First-principles data

r2SCAN+rVV10 run on IrLa3S2 [I4/mmm, No. 139] finished: bulk modulus K = 80 GPa
r²SCAN run on TaZnO3F [P-1, No. 2] finished: bulk modulus K = 74 GPa
r²SCAN run on shandite-type In2Rh3S2 finished: bulk modulus K = 112 GPa
r2SCAN+rVV10 run on GdBi [Fm-3m] finished: bulk modulus K = 58 GPa